1. ZrIrSb (P-42m): vdW-DF3-opt2 ΔHf -0.64 eV atom⁻¹
2. ordered Sn0.5Ge0.25Si0.25 (No. 187): DFT-r2SCAN density of states within about 0.4 eV of the Fermi energy 0.044 states/eV per atom